DFT results

Compound	Case	Functional	Remark	Result
substrate-free ZrO2 film 5 cation layers thick, cut parallel to the (111) plane of the monoclinic P21/c crystal	each surface carrying 3 added HCl per 49 Å²	one-shot HSE06 on r2SCAN+rVV10 orbitals and geometries	not checked against measurements; sensitive to the arrangement of H; the k-mesh can miss a band edge	EA (bulk band edge, mean of both faces) 3.76 eV
substrate-free Hf0.5Zr0.5O2 film 6 cation layers thick, cut parallel to the (001) plane of the monoclinic P21/c crystal	alternate-plane Hf/Zr ordering, 1 O_ads (peroxo) per 27 Å² on each side	r2SCAN+rVV10	not checked against measurements; the k-mesh can miss a band edge	E_vac − E_CBM(bulk) at the surface with the higher vacuum level 3.56 eV; E_ea relative to the bulk conduction-band edge (face with the lower vacuum energy) 3.22 eV
freestanding HfO2 membrane with (111) faces and 5 cation layers, derived from the polar oIII polymorph (Pca2_1)	bulk polarization along c, pristine surfaces	r2SCAN+rVV10	not checked against measurements; the k-mesh can miss a band edge	EA (bulk band edge, positive polar face) 1.31 eV; electron affinity E_vac − E_C (bulk E_C, surface with negative bound polarization charge) 3.54 eV